A surface Ge atom (bonded to H and 2 Ge, and to O of the adsorbate; level with the adsorbate-free surface's top heavy atom) beside reacted RuO4 (split into GeHO3Ru (with GeH from the slab, on Ge) and O (on Ge)) on Ge(100)-(2×1):H with H–Ge–Ge–H dimers (surface coverage 0.78 nm⁻²) was studied in r2SCAN ΔSCF on r2SCAN+rVV10 geometries (remark: its lab check passed, but had no case like this; a 3p hole stands in for the 3d one; other products may be lower), where its EB(Ge 3d5/2) (adsorbate-free surface E_vac = 0, calibrated to one experimental line) equals 34.17 eV, its Ge 3d5/2 BE shift from the substrate signal equals 0.51 eV, its Ge 3d5/2 BE shift from the substrate line (initial-state part only) equals 0.09 eV and its Ge 3d5/2 final-state shift vs. the substrate line equals 0.42 eV.